DFT (PBEsol) predicts that sphalerite-type CdTe (pressure: 3 GPa) has a mean electron mass of 0.07 m_e. When CdTe (zincblende, F-43m) at ambient pressure is measured, the electron mass is 0.11 m_e (300 K). DFT (PBE) predicts that Sc3AlN4 [I4/mmm] (+1% biaxial strain in the (001) plane, other dimensions held) has a mean electron mass of 0.24 m_e.